Simulation summary

PBEsol on HSE06 geometries gives Nb on Hf's site next to interstitial O in monoclinic HfO2 in P21/c (charge -2, spin 1/2, about C1 symmetry, nucleus: Nb with 8 O at 2.03 to 2.37 Å, part of the defect and with the most spin) (remark: transition-metal guests' couplings missed their lab check; much of the isotropic part may be the PAW potential's error; the PAW potential put a test molecule's isotropic part far off; the orbital term is left out, and may be large) an A_iso(⁹³Nb) of -143 MHz.
r²SCAN on HSE06 geometries gives Nb on Si's site in beta-Si3N4 in P63/m (charge -1, spin 1, about Cs symmetry, nucleus: Nb with 5 N at 1.96 to 2.60 Å, part of the defect and with the most spin) (remark: transition-metal guests' couplings missed their lab check; much of the isotropic part may be the PAW potential's error; the PAW potential put a test molecule's isotropic part far off; the orbital term is left out, and may be large; in a test radical the isotropic part was over 25% off the all-electron value) an A_iso(⁹³Nb) of -222 MHz.
DFT-HSE06 gives the complex formed by Nb at the Zr position and Ga at the Zr position in monoclinic ZrO2 in #14 (charge -1, spin 1/2, about C1 symmetry, nucleus: Nb with 7 O at 1.99 to 2.28 Å, part of the defect and with the most spin) (remark: transition-metal guests' couplings missed their lab check; much of the isotropic part may be the PAW potential's error; the PAW potential put a test molecule's isotropic part far off; the orbital term is left out, and may be large) an A_iso(⁹³Nb) of -240 MHz.